Simulation summary

## antimony-doped silicon (Fd-3m) with a substitutional dopant concentration of 3.9×10²⁰ cm⁻³ (0.781 at.%), periodic neutral impurities, r2SCAN lattice of the undoped host, spin-orbit coupling neglected
TASK on r2SCAN geometries results
remark: not checked against measurements
E_F − E_CBM: 0.166 eV

## diamond cubic Si (Fd-3m), Au on Si's site next to C on Si's site, charge 0, spin 1/2, about Cs symmetry, nucleus: Si with 4 Si at 2.35 to 2.37 Å, 3.88 Å from the atom with the most spin, mean of 2 alike
r2SCAN on HSE06 geometries results
site spin magnetisation (Voronoi-cell integration): 0.035 electrons

## reaction Ti(CH3CH(CH3)O)2* → Ti(CH3CH(CH3)O)* + CH3CH(CH3)O* on Si-terminated C49-TiSi2(021) (axes a < c < b)
harmonic transition-state theory on optB88-vdW//rev-vdW-DF2 results
remark: the same calculation in rev-vdW-DF2 missed its lab check on barriers
base-10 logarithm of the per-site reverse rate constant in s⁻¹ at 300 °C and unit coverages: 6.4

## Ru(0001) slab with H adatoms in threefold fcc sites at full monolayer coverage, C atom (in C6H19N2Si, which has no bond to the surface; bonded to 3 H and Si; C-Si 1.87 Å) of reacted SiMe2(NMe2)2 (turned into C6H19N2Si (with H from the slab, with no bond to the surface)), coverage = 0.99/nm2
RPBE ΔSCF on r2SCAN+rVV10 geometries results
remark: not checked against measurements; other products may be lower; a charge-transfer final state, so the main line may lie higher
C 1s CLS (reference: C bonded to 3 H and Si in gaseous BDMADMS, adsorbate-free surface WF added): 1.41 eV

## transfer of one hydrogen atom from adsorbed CH3C(CH3)CH3 to the Mo/N-terminated β-Mo2N(001) surface to leave adsorbed CH3C(CH2)CH3
RPBE//rev-vdW-DF2 results
E_a from the adsorbed reactant: 0.59 eV

## short-circuited Pt(001)/PbTiO3(001)/Pt(001) capacitor with a tetragonal P4mm film, 17 cation planes thick, ending in TiO2, fcc Pt strained to fit the film, abrupt single-domain model, with Hf in place of all the outermost cations at its top interface, polarized away from the top interface, planes counted from the interface that the polarization points away from
r2SCAN+rVV10 results
remark: not checked against measurements
out-of-plane polar cation–anion displacement δ_z in cation plane 1: 0.53 Å
out-of-plane polar cation–anion displacement δ_z in cation plane 2: 0.48 Å
out-of-plane polar cation–anion displacement δ_z in cation plane 3: 0.33 Å
out-of-plane polar cation–anion displacement δ_z in cation plane 4: 0.48 Å
out-of-plane polar cation–anion displacement δ_z in cation plane 5: 0.34 Å
out-of-plane polar cation–anion displacement δ_z in cation plane 6: 0.47 Å

## CH3C(CH2)CH3* + O* → CH3C(CH2)CH2* + OH* step on the (110) surface of Mo
rev-vdW-DF2 results
C-H bond length in the transition state (breaking bond): 1.57 Å
H-O bond length in the transition state (forming bond): 1.18 Å
abs(ν_imag) at the TS, rigid slab: 1133 cm-1
net charge on the adsorbate at the saddle point (Bader partitioning): -1.61 e
ΔE_ZPE‡ for the forward reaction: -0.13 eV

## protonolysis reaction TaBr5(g) + HCOOH(g) → Ta(HCOO)Br4(g) + HBr(g)
transition-state theory with Eckart tunneling on PW6B95-D3(BJ)//ωB97X-D3(BJ) results
remark: the same calculation in ωB97M-V missed its lab check on rates; overstated, as the saddle lies below the reactants; another path may be far faster
log10 of the bimolecular rate constant in cm³/(molecule·s) at 100 °C (high-pressure limit): -14.2
log10 of the bimolecular rate constant in cm³/(molecule·s) at 200 °C (high-pressure limit): -14.1
log10 of the bimolecular rate constant in cm³/(molecule·s) at 300 °C (high-pressure limit): -14.1
log10 of the bimolecular rate constant in cm³/(molecule·s) at 400 °C (high-pressure limit): -14.0

## gaseous InH(NH3), name: amminehydridoindium
ωB97M-V//ωB97X-D3(BJ) results
cation relaxation energy (E_relaxed − E_neutral geometry): -0.27 eV

## intact O2 molecule in the interstitial space of amorphous In–Ga–Zn oxide (In/Ga/Zn = 10/1/1), site next to a void, relaxing at q = 0 to triplet O2 with no O–metal bonds
HSE06 (relaxed in HSE06) results
remark: a learned potential made the glass; not checked against measurements, and a related check on crystals missed; one site in one model; includes a lasting rearrangement of the glass
E_c − ε(0/-2): 0.21 eV
E_c − ε(-1/-2): 0.07 eV

## indium gallium oxide (amorphous, 1 In per 1 Ga), O atom (bonded to 3 In and 1 Ga; 3.58 Å from the defect) at an O vacancy (charge 0; the missing O was bonded to 4 In; nearest metals In at 1.7 Å, In at 2.1 Å, In at 2.5 Å, In at 2.6 Å and Ga at 3.8 Å)
r²SCAN results
remark: such values missed their lab check; a learned potential made the glass; includes a lasting rearrangement of the glass
electric quadrupole coupling constant C_Q of the O-17 nucleus: 1.38 MHz
electric field gradient asymmetry parameter: 0.45

## NH2⁺ formation by elimination of neutral WCl from gas-phase WCl(NH2)⁺
ωB97M-V//ωB97X-D3(BJ) results
remark: not checked against measurements
dissociation energy at 0 K: 8.02 eV

## wurtzite CoO(0001) with 5.7 bridging OH per nm² (a model of cobalt's native oxide) versus methylated amorphous SiO2 (a model of SiOCH), with 2.8 Si-CH3 and 1.4 OH per nm², initial uptake of bis(ethylcyclopentadienyl)ruthenium after the inhibitor acetic acid (100 Pa; a layer with a one-molecule gap in each cell wherever it stays, which leaves SiOCH with none), precursor gas at 10 Pa
transition-state theory on r2SCAN+rVV10 (no better than guessing on published processes) results
remark: this method missed its lab check on sticking probabilities; first steps on ideal surfaces, not a film's selectivity; one patch of a glass that a learned potential made; the limits are for a further step that takes 1 s or no time; the slab may have a lower form; this approach missed its lab check on selectivity; uptake on SiOCH may be too high; uptake on oxidised Co may be too low
log₁₀ of uptake rate on oxidized Co over SiOCH (lower limit, 150 °C): -5.1
upper limit of the common logarithm of the ratio of the uptake rate on oxidized cobalt to that on SiOCH at 150 °C: -1.1

## (100) face of MgO with no preadsorbed species, etch step SOCl2(g) → Cl (on 1 Mg) + SOCl (on 2 Mg and 1 O) (SOCl2 breaking its S-Cl bond), A_cell = 1.41 nm²
r2SCAN+rVV10 results
change in zero-point energy from the adsorbed reactant to the transition state: -0.01 eV
zero-point correction to the barrier measured from the separated reactants: 0.01 eV
ΔE_ZPE of adsorption into the pre-reaction state: 0.02 eV
ΔZPE of reaction, from isolated reactants to product: 0.03 eV

## vacant O site in amorphous In–Zn oxide (In:Zn = 1:1), average over samples
HSE06 (relaxed in HSE06) results
remark: a learned potential made the glass; not checked against measurements; the RPA puts such levels lower in energy; some of its traps are shallow in r2SCAN, and may ionise in a larger cell
+2/0 transition level depth below the conduction band edge, from the global-minimum site of each charge state: -0.33 eV

## K adatom on free-standing monolayer 2H-MoTe2
r2SCAN+rVV10+SOC results
remark: depends on the cell's size; a carrier spreads over the cell; such values missed their lab check
ε(+1/0) − E_v: 0.76 eV
E_c − ε(+1/0): 0.28 eV
ε(+1/0) vs. vacuum: -4.19 eV